Compound & Symmetry & System & Theory & Remark & Result \\
\hline
2H-SnS2 & P-3m1 & Sn vacancy & r²SCAN+rVV10 with HSE06 band edges & further charges may be stable & ZPL (e⁻ capture at q = +2) 1.32 eV; Franck–Condon shift for electron capture at charge +2 0.63 eV; ⟨ħω⟩ (e⁻ capture, initial q = +2) 15 meV; lower bound on the electron–phonon coupling strength (Huang–Rhys S) for electron capture at defect charge +2 42.5; classical energy barrier to non-radiative electron capture by the defect in charge state +2 0.19 eV; free-to-bound emission peak (radiative electron capture, initial q = +2) 0.69 eV \\
G-phase Al12Mn & - & (100)-oriented surface, terminated by 4 Al, with MnAl4 beneath & r2SCAN meta-GGA & - & outward displacement of the outermost Al atoms relative to the slab centre -0.16 Å \\
Ga2ZnGeN4 & I-42m, #121 & Si on the Ga site & HSE06 hybrid DFT & - & charge-state transition level (+/0) referenced to the VBM 2.96 eV; donor ionization energy (+/0) 0.03 eV \\
anatase (TiO2) & - & N on the O site paired with an O vacancy & r2SCAN meta-GGA & N_O–v_O(+7) may not be converged; a level of N_O–v_O may be missing & metastable charge-state transition level (7+/6+) referenced to the VBM 1.31 eV \\
spinel Fe2MnO4 & - & (110)-oriented surface, terminated by half a plane of Fe, with O beneath, from the bulk band edges & HSE06 hybrid DFT & - & ionisation energy 6.0 eV \\
CuWO3F2 & P21/m & - & r2SCAN meta-GGA & - & mean atomic volume 13 Å³/atom \\
Pr2(HPO3)3·H2O & P21/c, #14 & N on the O site, site 4e at 0.34 0.12 0.8 & r²SCAN with HSE06 band edges & 4f levels left out & charge-state transition level (+/0) referenced to the VBM 2.20 eV; donor ionization energy (+/0) 5.23 eV; acceptor ionization energy (0/−) 3.32 eV; charge-state transition level (0/−) under the CBM 4.10 eV \\
monoclinic HfO2 & - & F on the O site & HSE06 hybrid DFT & shallow levels aren't counted & highest stable charge state 1 e; most negative thermodynamically stable charge state -1 e \\